Crystal & Symmetry & System & Theory & Remark & Result \\
\hline
Ga3InP3Sb & Pmm2 & - & PBEsol & - & average DOS within approximately ±0.4 eV of the Fermi level 0.048 states/eV per atom \\
TiMoC & R3m & S substituting for C (site 2 of 2), 1 in 8 & MS-B86bl & - & average DOS within approximately ±0.4 eV of the Fermi level 0.698 states/eV per atom \\
Al9Y2Sr & R-3m & neutral Al vacancy (site 1 of 3), 48-atom simulation cell & r2SCAN & - & average DOS within approximately ±0.4 eV of the Fermi level 0.422 states/eV per atom \\
NiPtIr2La6 & R3 & - & PBEsol & - & average DOS within approximately ±0.4 eV of the Fermi level 0.769 states/eV per atom \\
VTi4N4 & I4/m & Mn atom occupying a vanadium lattice site, sublattice concentration 1/4 & HSE06 & - & average DOS within approximately ±0.4 eV of the Fermi level 0.280 states/eV per atom; spin polarization near the Fermi level -20.04 %; total spin magnetic moment of the cell 4.078 Bohr magnetons; largest single-site spin moment (m_max) 2.635 Bohr magnetons \\
NiPt2Fe & P4mm & Zn atom occupying a Fe lattice site, sublattice concentration 1/8 & optPBE-vdW & - & average DOS within approximately ±0.4 eV of the Fermi level 1.161 states/eV per atom; spin polarization near the Fermi level -31.77 %; total spin magnetic moment of the cell 28.65 Bohr magnetons; largest single-site spin moment (m_max) 2.888 Bohr magnetons \\
SnIn5Ag3 & Cm & neutral In vacancy (site 2 of 5), 27-atom simulation cell & HSE06 & - & average DOS within approximately ±0.4 eV of the Fermi level 0.368 states/eV per atom \\
Sn2Cu4Sr & I4/mcm & Eu atom occupying a Sr lattice site, sublattice concentration 1/4 & r2SCAN & - & average DOS within approximately ±0.4 eV of the Fermi level 0.454 states/eV per atom; spin polarization near the Fermi level 40.79 %; total spin magnetic moment of the cell 6.944 Bohr magnetons; largest single-site spin moment (m_max) 6.518 Bohr magnetons \\
Al3Cu2Sc & P6/mmm & - & v2-sregTM & - & average DOS within approximately ±0.4 eV of the Fermi level 0.299 states/eV per atom \\
Sn2MoNb5 & P-4m2 & neutral C in an interstitial position, 32-atom simulation cell & HSE06 & - & average DOS within approximately ±0.4 eV of the Fermi level 0.598 states/eV per atom \\
Hf5N2 & P-1 & - & r2SCAN & - & average DOS within approximately ±0.4 eV of the Fermi level 0.522 states/eV per atom \\
Cu8Ni4Sr & I4/mmm & Co atom occupying a Cu lattice site (9-fold site), dopant: Co, 12.5% & optB88-vdW & - & average DOS within approximately ±0.4 eV of the Fermi level 0.813 states/eV per atom; spin polarization near the Fermi level -32.36 %; total spin magnetic moment of the cell 1.91 Bohr magnetons; largest single-site spin moment (m_max) 1.443 Bohr magnetons \\
CdPdGd & P-62m & Y atom occupying a Gd lattice site, dopant: Y, 16.7% & r2SCAN & - & average DOS within approximately ±0.4 eV of the Fermi level 0.647 states/eV per atom; spin polarization near the Fermi level 8.75 %; total spin magnetic moment of the cell 37.68 Bohr magnetons; largest single-site spin moment (m_max) 7.228 Bohr magnetons \\
Co2AlSi2 & P-3m1 & Na substituting for Si, 16.7% Na & PBEsol & - & average DOS within approximately ±0.4 eV of the Fermi level 0.573 states/eV per atom \\
SnAu2U & R-3m & Ni atom occupying an Au lattice site, sublattice concentration 1/16 & LDA & - & average DOS within approximately ±0.4 eV of the Fermi level 1.862 states/eV per atom; spin polarization near the Fermi level 0.31 %; total spin magnetic moment of the cell 0.148 Bohr magnetons; largest single-site spin moment (m_max) 1.870 Bohr magnetons \\
GaZnAu6 & C2/m & - & r2SCAN & doubtful & average DOS within approximately ±0.4 eV of the Fermi level 0.250 states/eV per atom \\
Cr3Mo2Ta3N4 & P4mm & neutral Mo vacancy (site 1 of 2), 48-atom simulation cell & r2SCAN & doubtful & average DOS within approximately ±0.4 eV of the Fermi level 0.379 states/eV per atom; spin polarization near the Fermi level -2.10 %; total spin magnetic moment of the cell 10.8 Bohr magnetons; largest single-site spin moment (m_max) 2.393 Bohr magnetons \\
Y4Pd2Ag & R-3m & In substituting for Pd, 1 in 8 & PBEsol & - & average DOS within approximately ±0.4 eV of the Fermi level 0.852 states/eV per atom \\
In12AgMg3 & P4/mmm & neutral In vacancy (site 3 of 5), 32-atom simulation cell & HSE06 & - & average DOS within approximately ±0.4 eV of the Fermi level 0.388 states/eV per atom \\
rock-salt InN & Fm-3m & Hg substituting for In, 1 in 16 & PBEsol & - & average DOS within approximately ±0.4 eV of the Fermi level 0.208 states/eV per atom \\
IrMgP & P21/c & Rh atom occupying an Ir lattice site, sublattice concentration 1/8 & PBEsol & - & average DOS within approximately ±0.4 eV of the Fermi level 0.228 states/eV per atom \\
Nb2HfP & Cmcm & - & HSE06 & - & average DOS within approximately ±0.4 eV of the Fermi level 0.334 states/eV per atom \\
PbFCl-type EuOCl & P4/nmm & neutral interstitial Eu, 24-atom simulation cell & PBEsol & - & average DOS within approximately ±0.4 eV of the Fermi level 1.956 states/eV per atom; spin polarization near the Fermi level 100 %; total spin magnetic moment of the cell 57 Bohr magnetons; largest single-site spin moment (m_max) 6.434 Bohr magnetons \\
AgO & C2/c & - & PBEsol & doubtful: it relaxed to a cell whose proportions differ from the given one's by over 8% & average DOS within approximately ±0.4 eV of the Fermi level 0.264 states/eV per atom \\
Sn3WS5Se3 & Cm & neutral W-on-Sn antisite defect (next to 5 S and 1 Se), 24-atom simulation cell & r2SCAN+SOC & - & average DOS within approximately ±0.4 eV of the Fermi level 0.225 states/eV per atom \\
InPd5Ge & P4/mmm & neutral Pd-on-In antisite defect, 28-atom simulation cell & r2SCAN+rVV10 & - & average DOS within approximately ±0.4 eV of the Fermi level 0.436 states/eV per atom \\
AlAu4 & P213 & - & HSE06 & - & average DOS within approximately ±0.4 eV of the Fermi level 0.223 states/eV per atom \\
AgMoCl6 & R-3 & Nb atom occupying a Mo lattice site, sublattice concentration 1/4 & BEEF-vdW & - & average DOS within approximately ±0.4 eV of the Fermi level 0.369 states/eV per atom; spin polarization near the Fermi level 88.38 %; total spin magnetic moment of the cell 3 Bohr magnetons; largest single-site spin moment (m_max) 0.916 Bohr magnetons \\
Pt5S4Se3Te3 & P3m1 & neutral interstitial Te, 45-atom simulation cell & HSEsol & - & average DOS within approximately ±0.4 eV of the Fermi level 0.187 states/eV per atom \\
Pd5Mn2Sb & Pbam & neutral Pd vacancy (site 2 of 3), 32-atom simulation cell & HSE06 & - & average DOS within approximately ±0.4 eV of the Fermi level 0.278 states/eV per atom; total spin magnetic moment of the cell 0.080 Bohr magnetons; largest single-site spin moment (m_max) 4.531 Bohr magnetons \\
TiMo3Se3Te5 & P1 & neutral Ti-on-Mo antisite (next to 1 Se and 5 Te), 24-atom cell & r2SCAN+rVV10 & - & average DOS within approximately ±0.4 eV of the Fermi level 0.587 states/eV per atom \\
Ge3SiC & Cm & Al atom occupying a Si lattice site (next to 1 C), dopant: Al, 25% & HSE06 & - & average DOS within approximately ±0.4 eV of the Fermi level 0.069 states/eV per atom \\